Calculated properties

Ba3SrTa2O9 (space group P63/m) was studied in DFT-r2SCAN, where its bulk modulus equals 92 GPa. Within r2SCAN+DMFT at 600 K with a fixed double counting, Mn₅Ga₃ (space group Cmmm) is found to have a resistivity's change with a tenth of the assumed scattering rate of 0.00 %, a paramagnet's power factor at 600 K by DMFT of 0.1 μW/(cm K²) and a paramagnet's electronic thermal conductivity at 600 K by DMFT of 7.6 W/(m K). Within DFT-r2SCAN, the (010) facet of TmTaB₄ (space group Pbam) is found to have a surface energy of 2.76 J/m2. Within r2SCAN+D4, the (112̄4) facet of Cu₂SiSe₃ (space group P3₁) is found to have a surface energy of 0.50 J/m2. RbInTe₂ (space group I4/mcm) (temperature: 900, carriers: electrons, doping: 19) was studied in AMSET, without screening, in r2SCAN with spin-orbit coupling, where its mobility of electrons at 900 K by AMSET equals 18 cm²/(V s), its Seebeck coefficient with 10¹⁹ electrons per cm³ at 900 K by AMSET equals -360 μV/K and its peak power factor with electrons at 900 K by AMSET equals 8.4 μW/(cm K²). The (111̄) facet of Cu₂HgSiSe₃S (space group Cm) was studied in DFT-r2SCAN, where its surface energy equals 0.40 J/m2. Within the Bethe-Salpeter equation for an X-ray absorption spectrum (on r2SCAN's bands), pyroxene-type BiGaO₃ (remark: at one of O's 2 sites) is found to have a cross-section at the first peak of the O K edge by the Bethe-Salpeter equation of 2.25 Mb. Within DFT-r2SCAN, Ce₅Si₃ (space group I4/mcm) is found to have a magnetic moment of 0.86 μB/atom.